First-principles data

Formula; Symmetry; Theory; Result
TlBa2BiS4; C2/m, no. 12; r2SCAN+rVV10; "hole effective mass in the heaviest direction 0.61 m_e; VB1–VB2 splitting at the VBM 0.18 eV; smallest splitting between the lowest and next conduction bands near the conduction band minimum 0.00 eV; minimum splitting between the top two valence bands near the VBM 0.13 eV; max(⟨m_e*⟩, ⟨m_h*⟩) 0.38 m_e"
Ca2Sn2S3I2; P-3m1, no. 164; r²SCAN; "hole effective mass in the heaviest direction 0.74 m_e; VB1–VB2 splitting at the VBM 0.98 eV; smallest splitting between the lowest and next conduction bands near the conduction band minimum 1.07 eV; minimum splitting between the top two valence bands near the VBM 0.87 eV; average in-plane hole effective mass (r2SCAN) 0.48 m_e"
YCuTe2; P3m1, no. 156; r2SCAN+rVV10; "hole effective mass in the heaviest direction 0.60 m_e; VB1–VB2 splitting at the VBM 0.02 eV; smallest splitting between the lowest and next conduction bands near the conduction band minimum 1.68 eV; minimum splitting between the top two valence bands near the VBM 0.00 eV; n-type N_v*K* 4.8"
KCdAs; P4/nmm, no. 129; r2SCAN+rVV10; "hole effective mass in the heaviest direction 43.37 m_e; VB1–VB2 splitting at the VBM 0.00 eV; smallest splitting between the lowest and next conduction bands near the conduction band minimum 0.26 eV; minimum splitting between the top two valence bands near the VBM 0.00 eV; max(⟨m_e*⟩, ⟨m_h*⟩) 0.50 m_e; electron–hole directional contrast 6.6"